Simulation summary

When an H atom (neighbours Zn at 1.64 Å (which has 3 O), In at 2.06 Å (5 O); nearest O at 2.58 and 2.62 Å) at interstitial H (charge -1; as H on metal; nearest metals Zn at 1.6 Å, In at 2.1 Å, Ga at 2.3 Å, Ga at 2.9 Å and Ga at 3.0 Å) in amorphous InGaZnO4 (cooled at 270 K/ps) is calculated with HSE06 on r²SCAN geometries (remark: such values missed their lab check, which had only other elements; a learned potential made the glass; usually not the lowest form at this charge), the ²H NMR quadrupolar coupling parameter C_Q is 0.061 MHz and the asymmetry parameter of the nuclear quadrupole interaction is 0.26.